DFT-PBE predicts that a freestanding sheet of ZnGeI₆ has a lowest zone-centre optic mode frequency (negative when imaginary) of 31.36 cm⁻¹.
DFT-PBEsol predicts that a freestanding sheet of PbTiCl₃I₃ (ε_biax = -0.8% in plane) has a mean distance to the closest neighbouring atom of 2.572 angstrom, a separation of the outermost nuclei along the surface normal of 2.994 angstrom, a d_min(Cl–first shell) of 2.274 angstrom and a first-shell Cl bond distance (max.) of 2.274 angstrom.
DFT-PBE gives monoclinic HfNb₃Si₃Ge in Pm a mean distance d_avg of the 7 nearest atoms from the Nb site of 2.692 angstrom.
DFT-PBEsol gives monoclinic C₂Si₃ in Cm (under uniaxial strain of -3.6% in the [100] direction) an atomic volume of 12 Å³/atom.
When BN (F-43m) is measured, the band gap is 6.4 eV (cubic). hybrid DFT (HSE06) predicts that cubic boron nitride has a calculated Eg of 5.8 eV.
DFT-PBE predicts that rhombohedral ordered InP₀.₅As₀.₅ in R3m has a formation energy from the elements of -0.2 eV per atom.
PBEsol+D3(BJ) predicts that a freestanding sheet of Bi₂S₃ (bismuth sulfide) has an electron affinity of 4.4 eV.
DFT-PBEsol gives TaVS5 in I4mm (at 1 GPa) a calculated Eg of 0.0 eV.
DFT-PBE predicts that monoclinic lead zirconium ruthenium oxide Pb₂ZrRuO₆ in C2/m has a near-Fermi-level density of states (DOS, window half-width ≈ 0.2 eV) of 0.298 states/eV per atom, a spin polarization near the Fermi level of -97.55 % and a maximum local spin moment of 1.380 μ_B.
DFT-PBE predicts that CuSbSe2 in R3m has a crystal density of 5.370 g cm⁻³, a mean distance to the closest neighbouring atom of 2.524 angstrom and a mean distance d_avg of the 4 nearest atoms from the Sb site of 2.850 angstrom.
DFT-PBE predicts that a freestanding sheet of Sb₂S₃ (antimony trisulfide) has a valence band maximum below the vacuum level of 5.9 eV.
DFT-PBEsol predicts that TiRu in P4/nmm (on the lattice of TiCu) (remark: without LO-TO splitting) has a maximum zone-center phonon frequency (no LO-TO splitting) of 338 cm⁻¹.